a-HfO2 slab with 6.7 surface OH per nm², reaction O-H* + ZrCp(NMe2)3 → O-Zr(C5H5)(NMe2)2* + HNMe2 (ZrCp(NMe2)3 = (cyclopentadienyl)tris(dimethylamido)zirconium) at a full inhibitor layer of (dimethylamino)trimethylsilane (bound by SiMe3(NMe2) + H* → SiC3H9* + C2H7N; 2.5 per nm²), supercell area of 1.19 nm²
functional: r²SCAN+rVV10
remark: not checked against measurements; a surface atom is drawn up, over an unknown barrier; one patch of a glass that a learned potential made; other bonds change too
overall energy change of reaction from isolated reactants to isolated products: 0.31 eV

amorphous Si3N4 surface with 4.3 NH2 nm⁻² and 4.3 NH nm⁻², reaction NH2* + APTES → C9H22NO3Si* + NH3 (APTES = (3-aminopropyl)triethoxysilane), 1.16 nm² surface unit cell, gas-phase pressure of 10 Pa
functional: transition-state theory on r²SCAN+rVV10
remark: this method missed its lab check on sticking probabilities; a higher saddle may lie on the way; crowded by its periodic images; its edge-sharing tetrahedra may be unusually reactive; one patch of a glass that a learned potential made; the slab has a lower form
log10(A / s⁻¹) for the reaction from the adsorbed state at 250 °C: 12.6
log10[k(250 °C)/s⁻¹] for the adsorbed precursor state reacting: -3.6

(111) face of TiN with a complete NH adlayer in the bulk-continuation nitrogen sites, tetrakis(tert-butoxo)hafnium adsorbed, supercell area of 1.47 nm²
functional: optB88-vdW//r²SCAN+rVV10
remark: not checked against measurements
molecular E_ads, negative for exothermic adsorption: -1.28 eV

clean Ru(0001) surface, tricarbonyl(trimethylenemethane)ruthenium adsorbed on a full inhibitor layer of CF3C2H4SH (bound by CF3C2H4SH → C3H4SF3* + ½ H2; 5.7 per nm²), supercell area of 1.57 nm²
functional: r²SCAN+rVV10
remark: not checked against measurements
molecular E_ads, negative for exothermic adsorption: -0.31 eV

clean Mo(110) surface, MoCl5 adsorbed on a full inhibitor layer of 1,3-diisopropylimidazol-2-ylidene (bound by IiPr → C9H15N2* + ½ H2; 2.0 per nm²), supercell area of 1.54 nm²
functional: rev-vdW-DF2//r²SCAN+rVV10
remark: not checked against measurements; the adsorbed precursor is ionized, so this holds only at about one per cell; the reference layer relaxed to a lower form
molecular E_ads, negative for exothermic adsorption: -2.16 eV

clean Cu(111) surface, reaction Ru(EtCp)2 → Ru(EtCp)* + EtCp* (Ru(EtCp)2 = bis(ethylcyclopentadienyl)ruthenium) at a full inhibitor layer of butanoic acid (bound by nPrCOOH → C4H7O2* + ½ H2; 6.1 per nm²), 1.48 nm² surface unit cell, gas-phase pressure of 10 Pa
functional: transition-state theory on optB88-vdW//r²SCAN+rVV10
remark: not checked against measurements; a surface atom is drawn up, over an unknown barrier; from a constrained structure, not a true saddle; the final products' energy is unknown; the inhibitors move aside, over an unknown barrier; with estimated vibrations
common logarithm of the net per-site reaction rate in s⁻¹ at 150 °C, competition from other reactions ignored: -39.0
common logarithm of the net per-site reaction rate in s⁻¹ at 250 °C, competition from other reactions ignored: -31.7
common logarithm of the net per-site reaction rate in s⁻¹ at 350 °C, competition from other reactions ignored: -26.6

clean W(110) surface, reaction C6H6N* + H2O → aniline + OH* at a full inhibitor layer of aniline (bound by aniline → C6H6N* + ½ H2; 2.7 per nm²), 1.48 nm² surface unit cell, gas-phase pressure of 10 Pa
functional: transition-state theory on r²SCAN+rVV10
remark: this method missed its lab check on layers' densities and losses; the loss may only thin the layer
common logarithm of the net per-site reaction rate in s⁻¹ at 150 °C, competition from other reactions ignored: -13.6
common logarithm of the net per-site reaction rate in s⁻¹ at 250 °C, competition from other reactions ignored: -9.6
common logarithm of the net per-site reaction rate in s⁻¹ at 350 °C, competition from other reactions ignored: -6.9
common logarithm of the net per-site reaction rate in s⁻¹ at 450 °C, competition from other reactions ignored: -5.0

clean Co(0001) surface, MoCl5 adsorbed on a full inhibitor layer of ethanol (bound by EtOH → C2H5O* + ½ H2; 5.4 per nm²), less one molecule per cell,, supercell area of 1.47 nm²
functional: optB88-vdW//r²SCAN+rVV10
remark: not checked against measurements; the reference layer relaxed to a lower form
molecular E_ads, negative for exothermic adsorption: -3.09 eV